DFT results

formula  symmetry  case  theory  remark  result
bcc Mo(110) under a thin melt-quenched Ru layer  -  layer of 28 atoms per nm², mean of 2 samples, 112 Å² surface cell  PBEsol + Boltzmann transport  the same calculation in r2SCAN missed its lab check; a learned potential made the layer; so thin a layer can crystallize, which makes the result depend on the cell; the samples are probably one ordered structure  drift-momentum loss fraction 1 − p on electron scattering (specular = 0) 0.437; Δρ·d per surface, thick-film limit, averaged over current directions 4.48 μΩ cm nm; one surface's contribution to (ρ − ρ$_0$)d in a thick film with current along [001] 5.56 μΩ cm nm; one surface's contribution to (ρ − ρ$_0$)d in a thick film with current along [1$\bar{1}$0] 3.38 μΩ cm nm
gas-phase dissociative ionization e⁻ + SiMe2(SH) → SiMe2⁺ + SH + 2 e⁻  -  -  CCSD(T)//ωB97X-D3(BJ)  not checked against measurements  thermodynamic energy threshold E$_{thr}$ at 0 K 10.65 eV
aqueous conversion of [MoOF3(OH)2]²⁻ (octahedral, doublet) to [MoO2F3]²⁻ (trigonal bipyramidal, doublet)  -  atom balance closed with H2O(liq)  r²SCAN-D4/SMD//B3LYP-D4 with no outer waters  not checked against measurements  standard Gibbs energy change (ΔG°, 25 °C) 16.7 kJ/mol
CaF2  Fm-3m  In on Ca's site  DD-RSH-CAM  a lower state may be missing; a further charge may be stable; this method missed its lab check  lowest stable charge state q -5 e
initially unpassivated aluminum (110) surface with oxygen adsorbed to an areal density of 6.7 atoms/nm²  -  reaction O(g) → O(surface), periodic surface cell, 0.90 nm² in area  r²SCAN+rVV10  this method missed its lab check; a rebuilt layer, which a real surface needn't reach  cumulative average reaction energy up to this coverage, starting from zero -7.56 eV
stack of SiO2 on the polar faces of 4H-SiC (model 3)  -  interface 1, the Si face, (0001), of 4H-SiC against SiO2  HISS  one small model of the interface; the same calculation in HSE06 missed its lab check  valence band offset (VBM of 4H-SiC less that of amorphous SiO2) 2.89 eV; conduction band offset (CBM of amorphous SiO2 less that of 4H-SiC) 1.98 eV
a-Si$_3$N$_4$ with 4.3 NH$_2$/nm² and 4.3 NH/nm²  -  RuO4 adsorbed on a full inhibitor layer of benzenethiol (bound by PhSH + NH2* → C6H5S* + NH3; 3.4 per nm²), 1.16 nm² of surface per supercell  HSE06-D3(BJ)//r²SCAN+rVV10  not checked against measurements; one patch of a glass that a learned potential made; the slab has a lower form  energy of molecular adsorption, with negative values meaning bound -0.36 eV
Si0.5Ge0.5(100), with OH on each dimer's Si and H on its Ge, on alternate sides of the row  -  Hf atom (in C6H18HfN3; bonded to 3 N, and to O of the surface) of the adsorbed product of the step O-H* + Hf(NMe2)4 → O-Hf(NMe2)3* + HNMe2, coverage 0.82 per nm²  HSE06 ΔSCF on r²SCAN+rVV10 geometries  not checked against measurements; one random arrangement of the alloy; the product may have lower forms; less sure for a transition metal in a compound  Hf 4f7/2 CLS (reference: Hf bonded to 4 N in gas-phase TDMAHf) -0.46 eV
antipolar o-Hf$_{0.5}$Zr$_{0.5}$O$_2$ (Pbca) with 9.38% of cation sites occupied by Al and 9.38% by P  -  0 GPa, Hf$_{13}$Zr$_{13}$Al$_3$P$_3$O$_{64}$ quasirandom supercell, single configuration  DFT-r2SCAN  not checked against measurements  shortest axis of the pseudocubic unit cell 4.972 angstrom; second-longest pseudocubic lattice parameter 5.135 angstrom; longest edge of the pseudocubic cell 5.219 angstrom
bare Ru(0001)  -  reaction Zr(NMe2)4 → Zr(NMe2)3* + NMe2* (Zr(NMe2)4 = tetrakis(dimethylamido)zirconium), 1.01 nm² cell  RPBE//r²SCAN+rVV10  not checked against measurements  reaction energy to the adsorbed products, relative to the separated reactants 0.25 eV
gas-phase reaction BH2N(CH3)2 → BN(CH3)2 + H2  -  -  r²SCAN-D4//PBE0-D3(BJ)  the same calculation in ωB97M-V missed its lab check on main-group barriers  enthalpy barrier at 298 K for one step 367.2 kJ/mol
elementary step AlI* → Al* + I* on Al/Rh-terminated RhAl(110)  -  -  optB88-vdW//rev-vdW-DF2  the same calculation in rev-vdW-DF2 missed its lab check  reaction barrier measured from the adsorbed reactant 0.46 eV; transition-state level on the energy profile, with the gas-phase reactant as zero -2.57 eV
bare Ir(111)  -  Cl atom (bonded to Si) of intact adsorbed SiCl4, coverage 0.98 per nm²  PBEsol ΔSCF on r²SCAN+rVV10 geometries  not checked against measurements; at best metastable, as a reacted form is lower; a charge-transfer final state, so the main line may lie higher  Cl 2p3/2 core-level shift (CLS) from Cl bound to Si in gas-phase SiCl$_4$ after conversion to the vacuum scale by adding the adsorbate-free surface's work function -2.28 eV
BuPO3H2 adsorbed on bare RuO2(110)  -  coverage 0.85 per nm², reacted: split into C4H10PO3 (on Ru) and H (on O), 1 O-H bond opened  vdW-DF2  the same calculation in r2SCAN+rVV10 missed its lab check; other products may be lower  reactive adsorption energy relative to the gas-phase molecule (negative = exothermic) -3.15 eV
diamond cubic elemental silicon  Fd$\bar{3}$m  Mg$_{\mathrm{Si}}$ center, charge 0, spin 1, about C3v symmetry, nucleus: Si with 4 Si at 2.35 to 2.36 Å, 3.69 Å from the atom with the most spin, mean of 6 alike  DFT-HSE06  -  integrated spin magnetization in the atom's Voronoi volume 0.034 electrons; s-orbital spin population in the atom's PAW sphere 0.002 electrons; l = 1 component of the spin population in the atom's PAW sphere 0.014 electrons; N$_d$↑ − N$_d$↓ in the atom's PAW sphere 0.001 electrons
divanadium nitride (V$_2$N)  P$\bar{3}$1m  V_N–H complex, energetically preferred site on the N sublattice  PBEsol on rescaled r²SCAN geometries  not checked against measurements  log₁₀(N$_{vac}$/N$_{host}$) for a trapped H fraction of 0.5 at T = 100 °C -8.7; log₁₀(N$_{vac}$/N$_{host}$) for a trapped H fraction of 0.5 at T = 400 °C -5.0; log₁₀(N$_{vac}$/N$_{host}$) for a trapped H fraction of 0.5 at T = 800 °C -3.3
TaN  P-6m2  free-standing 0.72 nm thick (0001) film, 5 atomic layers, both faces Ta-terminated, with 6.7 Cl atoms/nm² adsorbed in an ordered layer on the top face, 300 K, current along [1-100]  DFT-r2SCAN  not checked against measurements; a slightly lower magnetic state may exist; the adsorbed atoms are so close that they probably repel and overlap; for the clean film: magnetic here, unlike the bulk, perhaps spuriously; for the clean film: functionals differ widely on its moments; for the clean film: not relaxed again in its lowest spin state; for the clean film: another spin state competes  ballistic conductance ratio G/G$_{clean}$ (same crystallographic direction) 0.776
gaseous tBuNH2  -  name: tert-butylamine  binary-encounter-Bethe (BEB) theory on Hartree-Fock orbitals with an ωB97M-V threshold  not checked against measurements  σ$_{ion}$ (total, electron impact, 70 eV) 13.2 Å²; σ$_{ion}$ (total, electron impact, 100 eV) 12.9 Å²; σ$_{ion}$ (total, electron impact, 200 eV) 10.3 Å²; σ$_{ion}$ (total, electron impact, 500 eV) 6.06 Å²; σ$_{ion}$ (total, electron impact, 1000 eV) 3.67 Å²
OH-terminated amorphous HfO$_2$ (6.7 OH nm⁻²)  -  reaction O-H* + Ru(EtCp)2 → O-Ru(EtCp)* + EtCpH (Ru(EtCp)2 = bis(ethylcyclopentadienyl)ruthenium) at a full inhibitor layer of (dimethylamino)trimethylsilane (bound by SiMe3(NMe2) + H* → SiC3H9* + C2H7N; 2.5 per nm²), lateral cell area 1.19 nm², under 10 Pa of gas  transition-state theory on r²SCAN+rVV10  not checked against measurements; an unconfirmed saddle; one patch of a glass that a learned potential made; with estimated vibrations  E$_a$(from adsorbed state, 250 °C) in the Arrhenius rate law 3.06 eV; log10(ν / s⁻¹) of the reaction out of the adsorbed state at 250 °C 12.5; common logarithm of the forward reaction rate coefficient (per second, from the adsorbed state) at 250 °C -17.0; base-10 logarithm of the reactive sticking coefficient, 250 °C -27.7
Si2N2O  Cmc21  Sb on Si's site, charge 0, spin 1/2, about C1 symmetry, nucleus: O with 1 Si at 1.64 Å and 1 Sb at 1.98 Å, 1.98 Å from the atom with the most spin  r²SCAN on HSE06 geometries  in a test radical the isotropic part was over 25% off the all-electron value  isotropic hyperfine interaction with the oxygen-17 nucleus -121 MHz; anisotropic ¹⁷O hyperfine coupling constant b (A∥ = a + 2b) -37.3 MHz
w-Ga$_{0.75}$Sc$_{0.25}$N:Gd with Gd at 12.5% of cation sites  -  fully relaxed, single Ga$_{30}$Sc$_{12}$Gd$_6$N$_{48}$ SQS, single domain  DFT-HSE06  not checked against measurements  stiffness coefficient C11 257 GPa; stiffness coefficient C12 136 GPa; stiffness coefficient C13 118 GPa; stiffness coefficient C33 207 GPa; stiffness coefficient C44 76 GPa
Cl at the coincidence interface of Ir(111) with bcc Ta(110)  -  one solute per 0.77 nm² of interface, lattice-matched at 6:5 surface cells with a 19.5° twist, mismatch strain of 0.8% and -1.3% taken up by Ta  RPBE  the same calculation in r2SCAN missed its lab check; an idealized interface, with no sites tried inside the Ta; the conductor would break within itself first  free-surface minus interface segregation energy per solute atom (Rice-Wang, negative = embrittling), with the solute on the Ta fracture surface -5.77 eV
gaseous Ru(C6H6)2  -  name: bis(benzene)ruthenium  ωB97X-D3(BJ)  -  Hirshfeld charge on Ru 0.32 e; least positive Hirshfeld charge on one benzene ligand -0.32 e; most positive Hirshfeld charge on one benzene ligand -0.01 e
one V atom on free-standing monolayer 1H-WSe2 with one W vacancy  -  where it lands from below  r²SCAN+rVV10  -  Bader partial charge of vanadium 1.16 e; Hirshfeld spin population of V, N↑ − N↓ 2.56 μB; net magnetic moment (spin) 1 μB; minimum V–Se distance 2.35 angstrom